Computed values

1. Ta₃Se₂ in #139: Ziman's formula (on r2SCAN's electron-phonon coupling, with PBEsol's spin-orbit correction) d ln ρe-ph/dT at T = 300 K (r2SCAN, SOC-corrected where applicable) 0.353 % per K
2. Rh₂Sn₃ in #194: Ziman's formula (on r2SCAN's electron-phonon coupling, with PBEsol's spin-orbit correction) d ln ρe-ph/dT at T = 300 K (r2SCAN, SOC-corrected where applicable) 0.347 % per K
3. Hf₂InN in #194: Ziman's formula (on r2SCAN's electron-phonon coupling, with PBEsol's spin-orbit correction) d ln ρe-ph/dT at T = 300 K (r2SCAN, SOC-corrected where applicable) 0.385 % per K
4. Ta₃V₂B₆ in #65: Ziman's formula (on r2SCAN's electron-phonon coupling, with PBEsol's spin-orbit correction) d ln ρe-ph/dT at T = 300 K (r2SCAN, SOC-corrected where applicable) 0.456 % per K
5. TaWC in P3m1: Ziman's formula (on r2SCAN's electron-phonon coupling, with PBEsol's spin-orbit correction) d ln ρe-ph/dT at T = 300 K (r2SCAN, SOC-corrected where applicable) 0.399 % per K
6. Hf2ZrSnN in Cmcm: Ziman's formula (on r2SCAN's electron-phonon coupling, with PBEsol's spin-orbit correction) d ln ρe-ph/dT at T = 300 K (r2SCAN, SOC-corrected where applicable) 0.369 % per K
7. YPtGa in #62: Ziman's formula (on r2SCAN's electron-phonon coupling, with PBEsol's spin-orbit correction) d ln ρe-ph/dT at T = 300 K (r2SCAN, SOC-corrected where applicable) 0.348 % per K
8. ThNbSi₃ in #194: Ziman's formula (on r2SCAN's electron-phonon coupling, with PBEsol's spin-orbit correction) d ln ρe-ph/dT at T = 300 K (r2SCAN, SOC-corrected where applicable) 0.396 % per K